| Crystal | Space group | System | Functional | Volume per atom [A^3/atom] |
|---|---|---|---|---|
| B<sub>4</sub>CoFe<sub>7</sub> | Amm2 | external pressure of 9 GPa | SevenNet-0 (machine-learned potential) | 8.6 |
| ordered InAs<sub>0.4</sub>Sb<sub>0.6</sub> | R-3m | - | DFT-r2SCAN | 26.1 |